At the r²SCAN+rVV10 level, AgInGeS4 [I-4] shows a density of 4.37 g/cm³, an energy above competing phases of 18 meV/atom and a cohesive energy of 3.65 eV/atom.

According to HSE, BiCuMg30O32 [P4/mmm] has a density of 4.08 g/cm³ and an energy above competing phases of 66 meV/atom.

At the r²SCAN level, Nd3Cu4Sn2Ge2 [Immm] shows a density of 8.00 g/cm³, an energy above competing phases of -22 meV/atom and a states at Fermi level of 0.20 per eV per atom.

At the r²SCAN level, Ti4AlN2 [Cmcm] shows a density of 4.67 g/cm³, an energy above competing phases of 73 meV/atom, a cohesive energy of 5.85 eV/atom and a states at Fermi level of 0.46 per eV per atom.

According to r²SCAN+rVV10, SrAsBr [P4/nmm] has a density of 5.07 g/cm³, an energy above competing phases of 62 meV/atom, a cohesive energy of 3.81 eV/atom and a states at Fermi level of 0.21 per eV per atom.

At the r²SCAN level, V4Si2C [Pbam] shows a density of 5.28 g/cm³, an energy above competing phases of 97 meV/atom, a cohesive energy of 5.67 eV/atom and a states at Fermi level of 0.57 per eV per atom.

At the r²SCAN level, Sc2RhCu [Pmma] shows a density of 6.34 g/cm³, an energy above competing phases of 0 meV/atom, a cohesive energy of 5.01 eV/atom and a states at Fermi level of 0.52 per eV per atom.

At the r²SCAN+rVV10 level, SrZrN2 [P4/nmm] shows a density of 5.08 g/cm³, an energy above competing phases of 19 meV/atom and a cohesive energy of 5.98 eV/atom.

According to r²SCAN+rVV10, caesium silver antimony chloride double perovskite [Fm-3m] has a density of 3.93 g/cm³, an energy above competing phases of -14 meV/atom and a cohesive energy of 3.13 eV/atom.

At the rev-vdW-DF2 level, phase III nitrate of potash shows a density of 2.23 g/cm³ and an energy above competing phases of -138 meV/atom. As measured, KNO3 (orthorhombic, Pnma) has a density of 2.109 g/cm³ (289 K).

According to rev-vdW-DF2, Ba3Cu3Si2 [R-3m] has a density of 5.62 g/cm³, an energy above competing phases of -9 meV/atom and a states at Fermi level of 0.43 per eV per atom.

At the r²SCAN+rVV10 level, Ce2ZrO6 [P-3m1] shows a density of 6.91 g/cm³, an energy above competing phases of 42 meV/atom and a cohesive energy of 7.27 eV/atom.